Q: What does AM05 give for Cu3Li (space group Pm-3m, cubic) (remark: doubtful: it includes the strain energy of another functional's geometry)?
A: The mixing enthalpy (reference states: Li and Cu, both in space group Fm-3m) is 14.38 meV per atom.